DFT results

B replacing one Si atom near the interface of the SiO2/Si(001) stack after H addition, z = 7.8 Å into Si, with z = 0 at interface 1 by r²SCAN (remark: one site in one model; not checked against measurements) → defect passivation energy with chemical potentials set by H2 molecules (Fermi energy at Si midgap, negative if exothermic) 0.52 eV